Computed values

Crystal  Symmetry  System  Theory  Remark  Result
tetragonal Ru<sub>2</sub>Al<sub>3</sub>  I4/mmm, tetragonal  vacancy-assisted molybdenum migration, substitutional on the Ru site, paired with V_Ru  PBEsol on r2SCAN geometries  not checked against measurements; an upper bound; activation energies built on it missed their lab check  migration barrier (within the (001) plane) 3.22 eV; upper bound on the migration barrier (in all three dimensions) 7.48 eV; top of the highest hop in which the guest moves (above the lowest guest-vacancy pair) 2.60 eV
hexagonal VN  P-6m2, hexagonal  vacancy-assisted osmium migration, substitutional on the N site, paired with V_N  RPBE on r2SCAN geometries  not checked against measurements; activation energies built on it missed their lab check  migration barrier (within the (001) plane) 3.54 eV; upper bound on the migration barrier (in all three dimensions) 3.54 eV; top of the highest hop in which the guest moves (above the lowest guest-vacancy pair) 3.54 eV
tetragonal Ta<sub>4</sub>N<sub>3</sub>  I4/mmm, tetragonal  migration of the tin interstitial, vacancy-ordered B1 superstructure  optB86b-vdW on r2SCAN geometries  not checked against measurements; a lower path may be missing  migration barrier (within the (001) plane) 3.83 eV; upper bound on the migration barrier (in all three dimensions) 5.48 eV; solution energy at the highest saddle (against bulk Sn) 12.05 eV
hexagonal WC  P-6m2, hexagonal  vacancy-assisted gold migration, substitutional on the W site, paired with V_W  PBEsol on r2SCAN geometries  not checked against measurements; activation energies built on it missed their lab check  migration barrier (within the (001) plane) 4.22 eV; upper bound on the migration barrier (in all three dimensions) 4.77 eV; top of the highest hop in which the guest moves (above the lowest guest-vacancy pair) 3.19 eV
hexagonal MoC  P-6m2, hexagonal  vacancy-assisted magnesium migration, substitutional on the Mo site, paired with V_Mo  optB86b-vdW on r2SCAN geometries  not checked against measurements; activation energies built on it missed their lab check  migration barrier (within the (001) plane) 2.91 eV; upper bound on the migration barrier (in all three dimensions) 3.34 eV; top of the highest hop in which the guest moves (above the lowest guest-vacancy pair) 1.12 eV
diffusion of the interstitial F in bulk C11b WSi2  -  -  r²SCAN  not checked against measurements  migration barrier 0.32 eV
interstitial H atom diffusing along the (113) twin boundary of C54-structure TiSi<sub>2</sub>  -  cell setting with a < b < c  RPBE  not checked against measurements  migration barrier (along [1-10]) 0.84 eV; migration barrier (in the plane, perpendicular to [1-10]) 0.86 eV; migration barrier in the easiest direction minus the bulk's 0.46 eV; migration barrier in the easiest direction minus the bulk's, plus the segregation energy -0.11 eV
diffusion of the interstitial Al along the (11-21) twin boundary in WC-type TaN  -  -  GGA-PBEsol  not checked against measurements; some host atoms leave their sites in the lowest form; may depend on the cell's width  migration barrier (along [1-100]) 2.80 eV; migration barrier in the easiest direction minus the bulk's 0.13 eV; migration barrier in the easiest direction minus the bulk's, plus the segregation energy -5.78 eV
TiC  Fm-3m  Os migration by the interstitial mechanism  optB86b-vdW on r2SCAN geometries  not checked against measurements  migration barrier (in all three dimensions) 1.29 eV; solution energy at the highest saddle (against bulk Os) 10.05 eV
monoclinic ZrO<sub>2</sub>  -  fluorine–vacancy pair moving on the oxygen sublattice, path: the lowest for long-range travel within one plane, charge +1  r²SCAN  not checked against measurements  migration barrier 2.44 eV
cubic Mo<sub>3</sub>Al  Pm-3n, cubic  vacancy-assisted nickel migration, substitutional on the Mo site, paired with V_Mo  RPBE on r2SCAN geometries  not checked against measurements; an upper bound; activation energies built on it missed their lab check  migration barrier (along [010]) 2.75 eV; upper bound on the migration barrier (in all three dimensions) 2.93 eV; top of the highest hop in which the guest moves (above the lowest guest-vacancy pair) 1.77 eV
diffusion of the pair of substitutional Ti and a vacancy on Rh sites along the Σ3 (112)[1-10] symmetric tilt grain boundary in CsCl-type RhAl  -  -  RPBE  not checked against measurements; a path might leave an antisite behind  migration barrier (along [1-10]) 2.75 eV
AuAl2  Fm-3m  Zr migration by the vacancy mechanism, on Al's site, paired with a vacancy of Al  RPBE on r2SCAN geometries  not checked against measurements; activation energies built on it missed their lab check  migration barrier (in all three dimensions) 0.81 eV; top of the highest hop in which the guest moves (above the lowest guest-vacancy pair) 0.66 eV
MoSi2  I4/mmm  Co migration by the vacancy mechanism, on Si's site, paired with a vacancy of Si  r²SCAN  not checked against measurements; an upper bound; activation energies built on it missed their lab check  migration barrier (within the (001) plane) 0.57 eV; upper bound on the migration barrier (in all three dimensions) 2.12 eV
Nb4N3  I4/mmm  Li migration by the vacancy mechanism, on Nb's site, paired with a vacancy of Nb  optB86b-vdW on r2SCAN geometries  not checked against measurements; activation energies built on it missed their lab check  migration barrier (within the (001) plane) 3.38 eV; upper bound on the migration barrier (in all three dimensions) 4.23 eV; top of the highest hop in which the guest moves (above the lowest guest-vacancy pair) 1.56 eV
BN  F-43m  Ti migration by the vacancy mechanism, path: the lowest for long-range travel, on B's site, paired with a vacancy of B, charge -2  GGA-PBEsol  not checked against measurements  migration barrier 4.65 eV; migration volume (positive if pressure raises the barrier) 1.0 Å³; slope of the migration barrier with tensile biaxial strain in the (001) plane (minimum over orientations) -157 meV/%; slope of the migration barrier with tensile biaxial strain in the (001) plane (maximum over orientations) 177 meV/%; slope of the migration barrier with tensile strain under uniaxial stress along [110] (minimum over orientations) -201 meV/%; slope of the migration barrier with tensile strain under uniaxial stress along [110] (maximum over orientations) 185 meV/%
cubic ZrN  Fm-3m, cubic  vacancy-assisted rhodium migration, substitutional on the N site, paired with V_N  r²SCAN  not checked against measurements; activation energies built on it missed their lab check  migration barrier (in all three dimensions) 3.31 eV; top of the highest hop in which the guest moves (above the lowest guest-vacancy pair) 2.25 eV
cubic OsAl  Pm-3m, cubic  vacancy-assisted vanadium migration, initial configuration V on Os site plus V(Os), ground-state pair has V shifted to the Al site  optB86b-vdW on r2SCAN geometries  not checked against measurements; an upper bound; activation energies built on it missed their lab check  migration barrier (in all three dimensions) 2.85 eV; top of the highest hop in which the guest moves (above the lowest guest-vacancy pair) 1.83 eV
CaF2  Fm-3m  N migration by the interstitial mechanism, path: the lowest for long-range travel, charge -1  r²SCAN  not checked against measurements  migration barrier 0.58 eV
diffusion of the pair of substitutional S and a vacancy on Si sites along the coincidence interface of tetragonal MoSi2(110) with N-terminated TiN(111)  -  matched at 4:9 surface cells, rotated by 0.1°, TiN strained by 0.9% and 0.6%  GGA-PBEsol  the same calculation in r2SCAN missed its lab check; an idealized interface  migration barrier (along [-111]) 1.82 eV; migration barrier (in the plane, perpendicular to [-111]) 1.82 eV; migration barrier in the easiest direction minus the bulk's 0.70 eV; migration barrier in the easiest direction minus the bulk's, plus the segregation energy -0.52 eV
cubic NiSi<sub>2</sub>  Fm-3m, cubic  migration of the tungsten interstitial  RPBE on r2SCAN geometries  not checked against measurements  migration barrier (in all three dimensions) 4.96 eV; solution energy at the highest saddle (against bulk W) 5.75 eV
NbSi2  P6222  Ca migration by the vacancy mechanism, on Si's site, paired with a vacancy of Si  PBEsol on r2SCAN geometries  not checked against measurements; activation energies built on it missed their lab check  migration barrier (along [001]) 1.94 eV; upper bound on the migration barrier (in all three dimensions) 2.25 eV; top of the highest hop in which the guest moves (above the lowest guest-vacancy pair) 1.81 eV
α-Al<sub>2</sub>O<sub>3</sub>  -  migration of the carbon interstitial, path: the lowest for long-range travel, charge +4  GGA-PBEsol  depends on the cell's size; not checked against measurements  migration barrier 3.45 eV
cubic IrAl  Pm-3m, cubic  vacancy-assisted sodium migration, substitutional on the Al site, paired with V_Al  RPBE on r2SCAN geometries  not checked against measurements; an upper bound; activation energies built on it missed their lab check  migration barrier (in all three dimensions) 2.18 eV; top of the highest hop in which the guest moves (above the lowest guest-vacancy pair) 2.12 eV
zircon-type HfSiO<sub>4</sub>  -  migration of the arsenic interstitial, path: the lowest for long-range travel, charge +3  GGA-PBEsol  not checked against measurements  migration barrier 1.22 eV
tetragonal IrO<sub>2</sub>  P4<sub>2</sub>/mnm, tetragonal  vacancy-assisted germanium migration, substitutional on the Ir site, paired with V_Ir  r²SCAN  not checked against measurements; activation energies built on it missed their lab check  migration barrier (along [1-10]) 4.89 eV; upper bound on the migration barrier (in all three dimensions) 4.90 eV; top of the highest hop in which the guest moves (above the lowest guest-vacancy pair) 3.37 eV
cubic HfC  Fm-3m, cubic  vacancy-assisted cadmium migration, substitutional on the C site, paired with V_C  PBEsol on r2SCAN geometries  not checked against measurements; activation energies built on it missed their lab check  migration barrier (in all three dimensions) 3.70 eV; top of the highest hop in which the guest moves (above the lowest guest-vacancy pair) 2.40 eV
cubic Au  Fm-3m, cubic  tin–vacancy pair moving on the gold sublattice, path: the lowest for long-range travel  RPBE  -  migration barrier 0.49 eV
cubic HfN  Fm-3m, cubic  vacancy-assisted palladium migration, substitutional on the Hf site, paired with V_Hf  PBEsol on r2SCAN geometries  not checked against measurements; activation energies built on it missed their lab check  migration barrier (in all three dimensions) 3.13 eV; top of the highest hop in which the guest moves (above the lowest guest-vacancy pair) 0.33 eV
diffusion of the pair of substitutional S and a vacancy on Sc sites along the Σ5 (310)[001] symmetric tilt grain boundary in L12 Al3Sc  -  -  GGA-PBEsol  not checked against measurements; a path might leave an antisite behind; a lower path may exist  migration barrier (along [1-30]) 3.59 eV
diffusion of B on interstitial sites along the (110) twin boundary in NiSi of MnP type  -  -  RPBE  not checked against measurements; the defect's lowest form includes an antisite, and might come apart; some host atoms leave their sites in the lowest form  migration barrier (along [001]) 0.50 eV; migration barrier (along [1-10]) 0.50 eV; migration barrier in the easiest direction minus the bulk's -0.28 eV; migration barrier in the easiest direction minus the bulk's, plus the segregation energy -0.70 eV
diffusion of the pair of substitutional Ti and a vacancy on Ni sites along the Σ5 (310)[001] symmetric tilt grain boundary in CsCl-type NiAl  -  -  GGA-PBEsol  not checked against measurements; a lower path may exist  migration barrier (along [001]) 1.90 eV